Calculated properties

## monoclinic K2AmF7 (space group C2/c, no. 15)
DFT-r2SCAN results
electron density of states mass: 19 m_e
effective density of conduction states at 300 K: 2.1e+21 per cm³
distance to the next conduction band of its spin: 0.00 eV
distance to the conduction bottom of the other spin: 1.18 eV
hole mass: 11 m_e
hole density of states mass: 13 m_e

## PaNpO4 (space group R-3m)
DFT-r2SCAN results
electron density of states mass: 5.9 m_e
effective density of conduction states at 300 K: 3.6e+20 per cm³
distance to the next conduction band of its spin: 0.00 eV
hole mass: 9.8 m_e
hole density of states mass: 7.5 m_e
effective density of valence states at 300 K: 5.1e+20 per cm³

## monoclinic Pa(SeO3)2F (space group C2/c, no. 15)
DFT-r2SCAN results
electron density of states mass: 20 m_e
effective density of conduction states at 300 K: 2.2e+21 per cm³
distance to the next conduction band: 0.00 eV
hole mass: 2.8 m_e
hole density of states mass: 4.3 m_e
effective density of valence states at 300 K: 2.3e+20 per cm³

## HgGa2Br8 (space group C2/m)
r2SCAN+rVV10 results
electron density of states mass: 0.79 m_e
effective density of conduction states at 300 K: 1.7e+19 per cm³
distance to the next conduction band: 1.02 eV
hole mass: 3.8 m_e
hole density of states mass: 5.5 m_e
effective density of valence states at 300 K: 3.2e+20 per cm³